{"compound": "Ba₃LaZn₄", "space_group": "P4/mmm", "method": "r2SCAN", "Zn–Zn nearest-neighbor distance [Å]": 3.15, "shortest La–Zn distance [Å]": 3.23, "shortest Ba–Zn distance [Å]": 3.47}
{"compound": "Co₅PdPt₂", "space_group": "I4/mmm", "method": "r2SCAN", "real part of the dielectric function at 633 nm": -9.8, "imaginary part of the dielectric function at 633 nm": 28}
{"compound": "RbF·2H₂O", "space_group": "Pmc2₁", "method": "r2SCAN+rVV10", "electric field gradient (EFG) Vzz at rubidium nuclei [×10²¹ V/m²]": -2.07, "quadrupole asymmetry parameter for rubidium": 0.47, "size of the Rb NMR quadrupolar coupling CQ [MHz]": 6.69, "highest zero-field quadrupole resonance frequency of the Rb nuclei [MHz]": 3.47, "electric field gradient (EFG) Vzz at fluorine nuclei [×10²¹ V/m²]": 1.28, "quadrupole asymmetry parameter for fluorine": 0.57}
{"compound": "Zr6RuSi2", "space_group": "P-62m", "method": "r2SCAN", "real part of the dielectric function at 633 nm": -1.3, "imaginary part of the dielectric function at 633 nm": 18}